DFT results

Within r2SCAN, B substituting for Si at the coincidence interface of B20 CoSi(001) with Ta-terminated WC-type TaN(0001) (substituting for Si 1.0 Å from the interface plane, one solute atom per 1.54 nm², matched at 8:21 surface cells, rotated by 0°, TaN strained by -0.5% and -1.5%) (remark: not checked against measurements; an idealized interface, with no sites tried inside the TaN; the host has moments that may be an artifact; the interface was relaxed in a higher electronic state) is found to have a solute binding energy relative to a substitutional site in bulk CoSi, negative if bound of -0.70 eV.
Within PBEsol, Si on the Co site at the coincidence interface between B20 CoSi(001) and Ti-terminated TiN(111) (one antisite atom per 1.15 nm², matched at 6:15 surface cells, rotated by 0°, TiN strained by 1.5% and -2.4%) (remark: not checked against measurements; an idealized interface, with no sites tried inside the TiN; the interface was relaxed in a higher electronic state) is found to have a segregation energy at the most stable site, relative to a substitutional site in bulk CoSi (negative = favorable segregation) of -2.09 eV.
P in place of Co at the B20 CoSi(001) ∥ O-terminated α-quartz SiO₂(0001) coincidence interface (substituting for Co 1.2 Å from the interface plane, one solute atom per 1.54 nm², matched at 8:7 surface cells, rotated by 0°, SiO2 strained by 2.9% and 1.8%) was studied in r2SCAN (remark: not checked against measurements; an idealized interface, with no sites tried inside the SiO2; the partner has distorted; the host has moments that may be an artifact; the interface was relaxed in a higher electronic state; it has split into two defects; the solute relaxes over 1 Å off that site), where its solute binding energy relative to a substitutional site in bulk CoSi, negative if bound equals -4.83 eV.
Within r2SCAN+rVV10, S substituting for Si at the coincidence interface of B20 CoSi(001) with two sheets of graphene (one solute atom per 0.77 nm², matched at 4:15 surface cells, rotated by 15°, graphene strained by 0.8% and -3%) (remark: not checked against measurements; an idealized interface, with no sites tried inside the graphene; may not be fully relaxed; the host has moments that may be an artifact; the interface was relaxed in a higher electronic state) is found to have a segregation energy at the most stable site, relative to a substitutional site in bulk CoSi (negative = favorable segregation) of -2.37 eV.
Si substituting for Co at the coincidence interface of B20 CoSi(001) with Ti(0001) (substituting on the most open Co site, one antisite atom per 1.15 nm², matched at 6:15 surface cells, rotated by 0°, Ti strained by 3.4% and -0.5%) was studied in r2SCAN (remark: not checked against measurements; an idealized interface, with no sites tried inside the Ti; the partner has distorted; a lower, rearranged form isn't counted; may not be fully relaxed; the host has moments that may be an artifact; the interface was relaxed in a higher electronic state), where its solute binding energy relative to a substitutional site in bulk CoSi, negative if bound equals -1.85 eV.